bilayer of BiTeI (I-Bi-Te from the bottom) on BiTeI (Te-Bi-I from the bottom) in AbC AcB stacking, site letters run upward through the stack, cations lowercase and anions uppercase
functional: HSE06 on r2SCAN+rVV10 geometries
remark: not checked against measurements
avg. ESP at upper-layer atoms minus avg. ESP at lower-layer atoms: 3.9 mV

bilayer of HfSSe (Se-Hf-S from the bottom) on HfSSe (S-Hf-Se from the bottom) in AbC AcB stacking, site letters run upward through the stack, cations lowercase and anions uppercase
functional: rev-vdW-DF2 with spin-orbit coupling
remark: not checked against measurements
avg. ESP at upper-layer atoms minus avg. ESP at lower-layer atoms: 70.5 mV